{"formula": "alpha-Fe", "case": "(001) surface plane, 7.0 Å thick layer", "xc": "PBE", "electronic density of states near the Fermi level (within about 0.2 eV) [states/eV per atom]": 1.077, "electron spin polarization in an energy window around EF [%]": -41.33, "largest local magnetic moment (spin contribution) [Bohr magnetons]": 3.079}